Calculated properties

CoCl2 (space group P-3m1); MS2 (remark: doubtful: it includes the strain energy of another functional's geometry); E − E(R-3m): 0.56 meV atom⁻¹
hexagonal zinc selenide (ZnSe) (space group No. 194); RPA@r2SCAN; E − E(R-3m): 156.4 meV atom⁻¹
tetragonal SnSb3 (space group No. 139); SevenNet-0 (machine-learned potential); E − E(R-3m): 22.18 meV atom⁻¹
orthorhombic cesium oxide (Cs2O) (space group No. 62); SCAN; E − E(R-3m): 54.52 meV atom⁻¹
BaIr (space group Cmcm); HSE06 (remark: doubtful: it includes the strain energy of another functional's geometry); E − E(R-3m): -11.41 meV atom⁻¹
hexagonal boron monoselenide (BSe) (space group No. 194); r2SCAN (remark: doubtful: it includes the strain energy of another functional's geometry); E − E(R-3m): 1311 meV atom⁻¹
CuPt-ordered In0.5Ga0.5Sb; LAK; E − E(R-3m): -366.9 meV atom⁻¹
cubic hafnium (Hf) (space group No. 225); PET-MAD-S 1.6 (machine-learned potential); E − E(R-3m): 48.81 meV atom⁻¹
Na2O (space group P63/mmc); PBEsol; E − E(R-3m): 68.49 meV atom⁻¹
cubic vanadium monoxide (VO) (space group No. 216); N12 (remark: not the ground state; doubtful); E − E(R-3m): 146.7 meV atom⁻¹
ZrTe2 (space group P63/mmc); LDA (remark: doubtful: it includes the strain energy of another functional's geometry); E − E(R-3m): 91.14 meV atom⁻¹
hexagonal ordered Mg0.5Cd0.5Cl (space group No. 194); LDA (remark: doubtful: it includes the strain energy of another functional's geometry); E − E(R-3m): 0.17 meV atom⁻¹
hexagonal palladium(II) selenide (PdSe) (space group No. 194); PET-OMat-S (machine-learned potential) (remark: doubtful: it includes the strain energy of another functional's geometry); E − E(R-3m): -50.73 meV atom⁻¹